DFT results

| compound | space group | method | reflectance at 589 nm [%] | refractive index at 589 nm | extinction coefficient at 589 nm | refractive index at 193 nm | extinction coefficient at 193 nm |
|---|---|---|---|---|---|---|---|
| Pt$_3$AgZn$_2$ | P4/mmm | GAM | 59.35 | 2.448 | 3.493 | 1.421 | 1.583 |
| LiBiO$_2$ | P4/nmm | DFT (LDA) | 20.91 | 2.580 | 0.482 | 1.724 | 1.462 |